Y5IrGe2 (space group Pnma) | r2SCAN meta-GGA | mean net atomic charge of Y from Bader analysis 1.50 e | mean net atomic charge of Ir from Bader analysis -2.98 e | mean net atomic charge of Ge from Bader analysis -2.25 e
Sc3Cu4Sn4 (space group Immm) | r2SCAN meta-GGA | mean net atomic charge of Sc from Bader analysis 1.52 e | mean net atomic charge of Cu from Bader analysis -0.38 e | mean net atomic charge of Sn from Bader analysis -0.76 e
La2Ag5Zn3 (space group Ibam) | r2SCAN meta-GGA | mean net atomic charge of La from Bader analysis 1.51 e | mean net atomic charge of Ag from Bader analysis -0.57 e | mean net atomic charge of Zn from Bader analysis -0.06 e
Cu3Ag (space group C2/m) | r2SCAN meta-GGA | mean net atomic charge of Cu from Bader analysis 0.06 e | mean net atomic charge of Ag from Bader analysis -0.17 e
YNi2Al2 (space group I4/mmm) | r2SCAN meta-GGA | mean net atomic charge of Y from Bader analysis 1.71 e | mean net atomic charge of Ni from Bader analysis -2.13 e | mean net atomic charge of Al from Bader analysis 1.28 e
K2Pa(PO4)2 (space group P-3) | r2SCAN meta-GGA | mean net atomic charge of K from Bader analysis 0.89 e | mean net atomic charge of Pa from Bader analysis 2.83 e | mean net atomic charge of P from Bader analysis 3.87 e | mean net atomic charge of O from Bader analysis -1.54 e
YCuSn (space group P63mc) | r2SCAN meta-GGA | mean net atomic charge of Y from Bader analysis 1.63 e | mean net atomic charge of Cu from Bader analysis -0.64 e | mean net atomic charge of Sn from Bader analysis -0.99 e
SrMg5Au2 (space group Immm) | r2SCAN meta-GGA | mean net atomic charge of Sr from Bader analysis 1.38 e | mean net atomic charge of Mg from Bader analysis 1.15 e | mean net atomic charge of Au from Bader analysis -3.57 e